First-principles data

Q: What does r2SCAN meta-GGA give for the (010) facet of monoclinic TaNbAl6 [C2/m] (5.7 Å thick film)?
A: The E_surf is 2.18 J m-2.

Q: What does DFT (PBEsol) give for the (010) facet of monoclinic ScAlN2 [Cm] (10.1 Å thick film) (remark: doubtful: it includes the strain energy of another functional's geometry)?
A: The E_surf is 1.87 J m-2.